DFT results

At the r2SCAN+rVV10 level, the etch step (*Si)2(*SiH)Si• + C2F6(g) → (*Si)2(*SiH)SiF + CF3(CF2)(g) (the dangling bond taking F from C2F6) on Si(100)-(2×1):H with one H per dimer atom (1.18 nm² cell) (remark: this method missed its lab check on barriers; semilocal DFT tends to lower or remove radicals' barriers) shows an intrinsic activation barrier (referenced to the adsorbed reactants) of 1.15 eV, a barrier height relative to the separated reactants of 0.89 eV, an energy barrier for the back reaction from the adsorbed product complex of 1.62 eV and a max(E_later − E_earlier) over all pairs of states on the reaction pathway, desorption included of 1.15 eV.
At the r2SCAN+rVV10 level, the etch step (*O)2Si(OH)2 + H2O(g) → (*O)Si(OH)3 + *OH (H2O breaking the Si-O back bond, with a neighbouring group of the surface as the proton's relay; once the site has reacted with 1 H2O) on amorphous SiO2 with 1.4 free OH per nm² (at the Si that starts bonded to O at 1.61, O at 1.63, O at 1.63 and O at 1.64 Å, whose 1.63 Å bond breaks, 1.45 nm² cell) (remark: this method missed its lab check on barriers; a higher saddle may lie on the way; one patch of a glass that a learned potential made; one site of one small amorphous model; other bonds change too; the saddle covers only a later part of the step; the surface is metastable, as it has a lower form) shows an intrinsic activation barrier (referenced to the adsorbed reactants) of 2.15 eV and a barrier height relative to the separated reactants of 1.44 eV.
At the ωB97M-V//r2SCAN+rVV10 level, the ligand transfer F* + SiHCl(CH3)2 → H* + SiFCl(CH3)2, which hands H to a top La atom (originally bonded to 9 F) on (0001) facet of LaF3 (1.33 nm² cell) (remark: r2SCAN+rVV10 missed its lab check on barriers; a higher saddle may lie on the way; a lower path may exist; the barrier may be largely the molecule's release from another site; the saddle covers only a later part of the step) shows a ΔE‡ relative to the adsorbed state of 1.09 eV, a TS energy relative to separated reactants of 0.45 eV and a largest cumulative energy rise from any state to a later one on the reaction and desorption pathway of 1.64 eV.
According to rev-vdW-DF2//r2SCAN+rVV10, the ligand transfer Cl* + Hacac → acac* + HCl, which hands acac to a top Ga atom (originally bonded to 3 N and 2 Cl) on (0001) surface of GaN with an Cl : top-Ga ratio of 3 : 4 (1.05 nm² cell) (remark: r2SCAN+rVV10 missed its lab check on barriers; a higher saddle may lie on the way; other bonds change too; the polar slab has an unscreened field) has a ΔE‡ relative to the adsorbed state of 1.24 eV, a TS energy relative to separated reactants of 0.83 eV and an energy barrier of the back reaction from the adsorbed products of 0.27 eV.
According to HSE06-D3(BJ)//r2SCAN+rVV10, the ligand transfer F* + Al(C2H5)3 → C2H5* + AlF(C2H5)2, which hands C2H5 to a top Zr atom (originally bonded to 6 F) on (100) surface of β-ZrF4 (1.54 nm² cell) (remark: r2SCAN+rVV10 missed its lab check on barriers; a higher saddle may lie on the way; a lower path may exist) has a ΔE‡ relative to the adsorbed state of 0.07 eV, a TS energy relative to separated reactants of -0.79 eV and an energy barrier of the back reaction from the adsorbed products of 0.97 eV.
According to RPBE//r2SCAN+rVV10, the etch step (*Ge)2(*GeH)Ge(CH3) + HF(g) → (*Ge)2GeF(CH3) + *GeH2 (HF breaking the Ge-Ge dimer bond) on Ge(100)-(2×1):H with one H per dimer atom (1.28 nm² cell) (remark: r2SCAN+rVV10 missed its lab check on barriers) has an intrinsic activation barrier (referenced to the adsorbed reactants) of 1.43 eV, a barrier height relative to the separated reactants of 1.43 eV and an activation energy of the reverse reaction of 1.32 eV.
At the r2SCAN+rVV10 level, the reaction SiHMe3 → SiMe3* + H* (dissociative adsorption) on clean Pt(111) (1.07 nm² cell) (remark: this method missed its lab check on barriers; no saddle was found) shows an activation energy relative to the initial point of the path of 0.00 eV.
At the rev-vdW-DF2//r2SCAN+rVV10 level, the etch step (*N)2(*NH)SiF + HCl(g) → (*N)2SiClF···*NH2 (HCl adding across the Si-N back bond (to *NH)) on β-Si3N4(0001) with 6.0 OH and 6.0 NH per nm² (1.50 nm² cell) (remark: r2SCAN+rVV10 missed its lab check on barriers; the surface is metastable, as it has a lower form) shows an intrinsic activation barrier (referenced to the adsorbed reactants) of 1.13 eV.
According to r2SCAN+rVV10, the reaction GeH4(g) + NH2* → NH(GeH3)* + H2(g) (exchange with a surface group; the molecule's Ge atom gives one of its own H atoms to the leaving group, and takes the surface's) at a surface Al atom on otherwise adsorbate-free AlN(10-10) surface (a neighbouring N bears H, 1.23 nm² cell) (remark: not checked against measurements; a lower path may exist; the reference surface relaxed to a lower form; the surface rearranged as it relaxed) has a ΔE‡ (from an intermediate) of 3.38 eV, a transition state energy with respect to the isolated reactants of 2.28 eV and a reverse barrier height with respect to the products in their adsorbed state of 2.31 eV.
According to r2SCAN+rVV10, the etch step *Zn + *OH + HCl(g) + H2O(g) → *Zn-Cl + H2O(g) + H2O(g) (HCl turning OH into H2O, with H2O as the proton's relay) on hydroxylated wurtzite ZnO(0001) slab with 5.6 bridging OH per square nanometre (1.08 nm² cell) (remark: not checked against measurements; a spin crossing wasn't calculated; no saddle was found; the polar slab has an unscreened field) has a barrier height above the first point on the reaction path of 0.00 eV.
At the r2SCAN+rVV10 level, the reaction O-H* + SnCl4 → O-SnCl3* + HCl (first ligand exchange) on OH-terminated amorphous InGaZnO4 (6.9 OH nm⁻²) (1.16 nm² cell) (remark: this method missed its lab check on barriers; a higher saddle may lie on the way; no saddle was found; one patch of a glass that a learned potential made; other bonds change too) shows a transition-state energy above the adsorbed reactants of 1.39 eV.
According to HSE06-D3(BJ)//r2SCAN+rVV10, the reaction O-H* + WCl5 → O-WCl4* + HCl (first ligand exchange) on hydroxylated monoclinic HfO2(-111), with 2.3 terminal OH and 2.3 bridging OH per nm² (1.31 nm² cell) (remark: r2SCAN+rVV10 missed its lab check on barriers; a higher saddle may lie on the way; other bonds change too) has a transition-state energy relative to the adsorbed state of 1.62 eV.